Na2LiLaBr6 in R3 by r²SCAN+rVV10 => m*$_{DOS}$ (electrons) 45 m_0, 300 K effective density of conduction-band states N$_C$ 7.5e+21 cm^-3, energy separation to the next conduction band 0.03 eV, effective hole mass 5.3 m_0, density of states effective mass of holes 7.1 m_0, effective density of states in the valence band at 300 K 4.8e+20 cm^-3
CrTi$_6$O$_{12}$ in #2 by r²SCAN+U => m*$_{DOS}$ (electrons) 6.5 m_0, 300 K effective density of conduction-band states N$_C$ 4.1e+20 cm^-3, E(next same-spin CB) − E(lowest CB) 0.01 eV, E$_{CBM}$(opposite spin) − E$_{CBM}$ 0.23 eV, effective hole mass 11 m_0, density of states effective mass of holes 6.2 m_0
Cs$_2$GaH$_5$ in #107 by r²SCAN => m*$_{DOS}$ (electrons) 1.1 m_0, 300 K effective density of conduction-band states N$_C$ 2.7e+19 cm^-3, energy separation to the next conduction band 1.03 eV, effective hole mass 1.7 m_0, density of states effective mass of holes 1.5 m_0, effective density of states in the valence band at 300 K 4.8e+19 cm^-3
SnV$_4$O$_{12}$ in #5 by r²SCAN => m*$_{DOS}$ (electrons) 12 m_0, 300 K effective density of conduction-band states N$_C$ 1.1e+21 cm^-3, energy separation to the next conduction band 0.02 eV, effective hole mass 8.9 m_0, density of states effective mass of holes 7.5 m_0, effective density of states in the valence band at 300 K 5.1e+20 cm^-3
CaMnSn in #129 by r²SCAN => m*$_{DOS}$ (electrons) 1.4 m_0, 300 K effective density of conduction-band states N$_C$ 4.3e+19 cm^-3, E(next same-spin CB) − E(lowest CB) 0.00 eV, effective hole mass 0.46 m_0, density of states effective mass of holes 1.6 m_0, effective density of states in the valence band at 300 K 5e+19 cm^-3
(PCl$_4$)(ICl$_2$) in #113 by r²SCAN+rVV10 => m*$_{DOS}$ (electrons) 2.5 m_0, 300 K effective density of conduction-band states N$_C$ 1e+20 cm^-3, energy separation to the next conduction band 0.24 eV, effective hole mass 16 m_0, density of states effective mass of holes 21 m_0, effective density of states in the valence band at 300 K 2.4e+21 cm^-3
IrAsBr$_2$ in #156 by r²SCAN+rVV10 => m*$_{DOS}$ (electrons) 0.77 m_0, 300 K effective density of conduction-band states N$_C$ 1.7e+19 cm^-3, energy separation to the next conduction band 1.35 eV, effective hole mass 1.6 m_0, density of states effective mass of holes 6.6 m_0, effective density of states in the valence band at 300 K 4.3e+20 cm^-3
LaCuO3 in Ama2 by r²SCAN => m*$_{DOS}$ (electrons) 6.3 m_0, 300 K effective density of conduction-band states N$_C$ 3.9e+20 cm^-3, energy separation to the next conduction band 0.00 eV, effective hole mass 5.9 m_0, density of states effective mass of holes 8.1 m_0, effective density of states in the valence band at 300 K 5.8e+20 cm^-3
Ga$_3$AlP$_4$ in #215 by r²SCAN => m*$_{DOS}$ (electrons) 1.3 m_0, 300 K effective density of conduction-band states N$_C$ 3.7e+19 cm^-3, energy separation to the next conduction band 0.00 eV, effective hole mass 0.46 m_0, density of states effective mass of holes 1.7 m_0, effective density of states in the valence band at 300 K 5.4e+19 cm^-3
C$_{10}$H$_{10}$Cl$_2$N$_2$ in #2 by r²SCAN+rVV10 => m*$_{DOS}$ (electrons) 8.9 m_0, 300 K effective density of conduction-band states N$_C$ 6.7e+20 cm^-3, energy separation to the next conduction band 0.02 eV, effective hole mass 9.0 m_0, density of states effective mass of holes 11 m_0, effective density of states in the valence band at 300 K 9.1e+20 cm^-3
CrThO4(IO3)2 in P212121 by r²SCAN => m*$_{DOS}$ (electrons) 12 m_0, 300 K effective density of conduction-band states N$_C$ 1e+21 cm^-3, energy separation to the next conduction band 0.00 eV, effective hole mass 8.8 m_0, density of states effective mass of holes 9.3 m_0, effective density of states in the valence band at 300 K 7.1e+20 cm^-3
LuPb4Sb3O13 in R3m by r²SCAN => m*$_{DOS}$ (electrons) 0.34 m_0, 300 K effective density of conduction-band states N$_C$ 5e+18 cm^-3, energy separation to the next conduction band 1.42 eV, effective hole mass 3.1 m_0, density of states effective mass of holes 11 m_0, effective density of states in the valence band at 300 K 8.7e+20 cm^-3